First-principles data

cristobalite-like GeSe2 in I-42d, interstitial W, with the pure elements as reservoirs
functional: rev-vdW-DF2 with HSE06 band edges
remark: a lower state may be missing; not checked against measurements
ΔHf (EF = E_VBM + Eg/2): 2.05 eV
preferred defect charge q with the electron chemical potential at mid-gap: 0.00 e

ceria (cerium dioxide), lead incorporated on the cerium sublattice, in the growth that favours it most, with chemical potentials relative to the elements of -1.39 eV for Pb and -8.97 eV for Ce
functional: r²SCAN with HSE06 band edges
remark: not checked against measurements
ΔHf (EF = E_VBM + Eg/2): 1.67 eV

ordered Mg0.5Zn0.5Se in No. 115, vanadium atom occupying a Mg lattice site, ordered alloy, chemical potentials referenced to the elemental phases
functional: HSE06
remark: a hybrid suits this metal reservoir poorly; not checked against measurements
ΔHf (EF = E_VBM + Eg/2): 0.84 eV
preferred defect charge q with the electron chemical potential at mid-gap: 1 e
formation energy at the VBM for charge state +1: -0.63 eV
formation energy at the VBM for charge state 0: 0.97 eV

HfSiO4 in I41/amd, Cu on Si's site, with the pure elements as reservoirs
functional: rev-vdW-DF2 with HSE06 band edges
remark: not checked against measurements
ΔHf (EF = E_VBM + Eg/2): 8.10 eV
preferred defect charge q with the electron chemical potential at mid-gap: -2 e

rhombohedral Bi2Te3, Ba atom occupying a Bi lattice site (BaBi), Δμi = 0 for all elements, relative to the elemental phases
functional: HSE06
remark: not checked against measurements
ΔHf (EF = E_VBM + Eg/2): -2.69 eV
preferred defect charge q with the electron chemical potential at mid-gap: -1 e
formation energy at the VBM for charge state +1: -2.32 eV
formation energy at the VBM for charge state -1: -2.26 eV

trigonal YOF, Ir atom occupying an Y lattice site (IrY), Δμi = 0 for all elements, relative to the elemental phases
functional: rev-vdW-DF2 with HSE06 band edges
remark: not checked against measurements
ΔHf (EF = E_VBM + Eg/2): 10.73 eV
preferred defect charge q with the electron chemical potential at mid-gap: -1 e

ordered Ga0.25Al0.75P in No. 215, Zn at an interstitial site (Zn_i), ordered alloy, chemical potentials referenced to the elemental phases
functional: rev-vdW-DF2 with HSE06 band edges
remark: a lower state may be missing; not checked against measurements
ΔHf (EF = E_VBM + Eg/2): 2.16 eV
preferred defect charge q with the electron chemical potential at mid-gap: 2 e

quartz-type GeO2, Fe at an interstitial site (Fe_i), Δμi = 0 for all elements, relative to the elemental phases
functional: r²SCAN with HSE06 band edges
remark: a lower state may be missing; not checked against measurements
ΔHf (EF = E_VBM + Eg/2): -0.14 eV
preferred defect charge q with the electron chemical potential at mid-gap: 2 e

ordered AlSb0.75As0.25 in No. 215, Ag at an interstitial site (Ag_i), ordered alloy, chemical potentials referenced to the elemental phases
functional: HSE06
remark: a lower state may be missing; not checked against measurements
ΔHf (EF = E_VBM + Eg/2): 1.06 eV
preferred defect charge q with the electron chemical potential at mid-gap: 1 e
formation energy at the VBM for charge state +1: 0.34 eV
formation energy at the VBM for charge state 0: 1.73 eV

ordered Hf0.5Zr0.5O2 in No. 65, Pd at an interstitial site (Pd_i), Δμi = 0 for all elements, relative to the elemental phases
functional: r²SCAN with HSE06 band edges
remark: a lower state may be missing; not checked against measurements
ΔHf (EF = E_VBM + Eg/2): 3.63 eV
preferred defect charge q with the electron chemical potential at mid-gap: 1 e

ordered In0.5Al0.5P in No. 115, Mo atom occupying an In lattice site (MoIn), Δμi = 0 for all elements, relative to the elemental phases
functional: rev-vdW-DF2 with HSE06 band edges
remark: not checked against measurements
ΔHf (EF = E_VBM + Eg/2): 2.24 eV
preferred defect charge q with the electron chemical potential at mid-gap: 1 e

Al7BN8 in No. 8, Au atom occupying an Al lattice site (AuAl), ordered alloy, 4-fold N-coordinated 4b site, mean host bond length 1.90 Å, pure-element chemical potentials
functional: r²SCAN with HSE06 band edges
remark: not converged with the cell's size; not checked against measurements
ΔHf (EF = E_VBM + Eg/2): 7.33 eV
preferred defect charge q with the electron chemical potential at mid-gap: -1 e